First-principles data

When the gas-phase dissociation ScH(tBu)2 → Sc(tBu)2 + H is calculated with r2SCAN-D4//ωB97X-D3(BJ) (remark: not checked against measurements), the D_0 is 3.12 eV.
We ran B2GP-PLYP-D3(BJ)//ωB97X-D3(BJ) on the gas-phase dissociation Ge(Me-amd)2 → Ge(Me-amd) + Me-amd (Me-amd: N,N'-dimethylacetamidinato) (remark: not checked against measurements) and found that its D_0 is 3.22 eV.
When the gas-phase dissociation SiF4(NHMe2) → SiF3(NHMe2) + F is calculated with CCSD(T)//ωB97X-D3(BJ) (remark: not checked against measurements), the D_0 is 6.90 eV.
When the gas-phase dissociation SnMe3(OMe) → SnMe3 + OCH3 is calculated with CCSD(T)//ωB97X-D3(BJ) (remark: not checked against measurements), the D_0 is 3.63 eV.
We ran B2GP-PLYP-D3(BJ)//ωB97X-D3(BJ) on the gas-phase dissociation VCl3(NEt2) → VCl2(NEt2) + Cl (remark: not checked against measurements; spin-contaminated; a structure keeps a stray imaginary mode) and found that its D_0 is 2.75 eV.
When the gas-phase dissociation CoCp(chd) → Co(chd) + Cp (chd: 1,3-cyclohexadiene) is calculated with r2SCAN-D4//ωB97X-D3(BJ) (remark: not checked against measurements; the double hybrid and the other functionals disagree; a ground state's spin is unsure), the D_0 is 4.52 eV.
We ran PBE0-D3(BJ)//ωB97X-D3(BJ) on the gas-phase dissociation TeCl(OSiMe3) → Te(OSiMe3) + Cl (remark: not checked against measurements) and found that its D_0 is 2.74 eV.
When the gas-phase dissociation MgCp(iPr) → Mg(iPr) + Cp is calculated with B2GP-PLYP-D3(BJ)//ωB97X-D3(BJ) (remark: not checked against measurements), the D_0 is 3.58 eV.
We ran ωB97M-V//ωB97X-D3(BJ) on the gas-phase dissociation LaCp2Br → LaCpBr + Cp (remark: not checked against measurements) and found that its D_0 is 4.52 eV.
We ran CCSD(T)//ωB97X-D3(BJ) on the unimolecular decomposition of SF5Br(g) to SF5(g) and Br(g) (remark: not checked against measurements) and found that its D_0 is 1.91 eV.
When cleavage of the Mn(CO)3–OH bond in gas-phase Mn(OH)(CO)3 is calculated with CCSD(T)//ωB97X-D3(BJ) (remark: not checked against measurements; some of this molecule's thresholds have a large triples correction; spin-contaminated), the D_0 is 4.76 eV.
We ran PBE0-D3(BJ)//ωB97X-D3(BJ) on the unimolecular decomposition of TaCl4(NiPr2)(g) to TaCl3(NiPr2)(g) and Cl(g) (remark: not checked against measurements) and found that its D_0 is 3.66 eV.
We ran CCSD(T)//ωB97X-D3(BJ) on the gas-phase dissociation Htriaz → (CH3)2CHNHNNC(CH3)2 + H (parent molecule: 1,3-diisopropyltriazene) (remark: not checked against measurements) and found that its D_0 is 3.34 eV.
When the gas-phase dissociation VHEt3 → VEt3 + H is calculated with PBE0-D3(BJ)//ωB97X-D3(BJ) (remark: not checked against measurements), the D_0 is 2.06 eV.
When the gas-phase dissociation Sc(NH2)(OEt)2 → Sc(NH2)(OEt) + OEt is calculated with CCSD(T)//ωB97X-D3(BJ) (remark: not checked against measurements; a structure keeps a stray imaginary mode), the D_0 is 5.18 eV.
We ran PBE0-D3(BJ)//ωB97X-D3(BJ) on the gas-phase dissociation Pt(NH2)(acac) → Pt(acac) + NH2 (acac: acetylacetonato) (remark: not checked against measurements) and found that its D_0 is 3.60 eV.
We ran B2GP-PLYP-D3(BJ)//ωB97X-D3(BJ) on the gas-phase dissociation TeH(NHtBu) → Te(NHtBu) + H (remark: not checked against measurements) and found that its D_0 is 2.43 eV.
When the gas-phase dissociation SiMe3(hfac) → SiMe2(hfac) + CH3 (hfac: hexafluoroacetylacetonato) is calculated with PBE0-D3(BJ)//ωB97X-D3(BJ) (remark: not checked against measurements), the D_0 is 1.37 eV.
We ran r2SCAN-D4//ωB97X-D3(BJ) on the gas-phase dissociation MnCp(CO)2(NH3) → MnCp(CO)2 + NH3 (remark: not checked against measurements; the double hybrid and the other functionals disagree; a ground state's spin is unsure) and found that its D_0 is 1.19 eV.
We ran ωB97M-V//ωB97X-D3(BJ) on the gas-phase dissociation Y(NMe2)2(OH) → Y(NMe2)2 + OH (remark: not checked against measurements) and found that its D_0 is 5.44 eV.
When the gas-phase dissociation Co(CO)2(NO)(py) → Co(CO)2(py) + NO (py: pyridine) is calculated with B2GP-PLYP-D3(BJ)//ωB97X-D3(BJ) (remark: not checked against measurements; spin-contaminated), the D_0 is 2.10 eV.
When the gas-phase dissociation V(O)Et3 → V(O)Et2 + C2H5 is calculated with r2SCAN-D4//ωB97X-D3(BJ) (remark: not checked against measurements), the D_0 is 2.08 eV.
When the gas-phase dissociation VH(NHMe)3 → VH(NHMe)2 + NHMe is calculated with B2GP-PLYP-D3(BJ)//ωB97X-D3(BJ) (remark: not checked against measurements), the D_0 is 3.36 eV.
When the gas-phase dissociation BMe3(NHMe2) → BMe2(NHMe2) + CH3 is calculated with r2SCAN-D4//ωB97X-D3(BJ) (remark: not checked against measurements), the D_0 is 3.70 eV.
We ran CCSD(T)//ωB97X-D3(BJ) on the gas-phase dissociation GaCl(NEt2) → GaCl + NEt2 (remark: not checked against measurements) and found that its D_0 is 0.90 eV.
We ran B2GP-PLYP-D3(BJ)//ωB97X-D3(BJ) on the gas-phase dissociation WCl5(OSiMe3) → WCl4(OSiMe3) + Cl (remark: not checked against measurements) and found that its D_0 is 2.41 eV.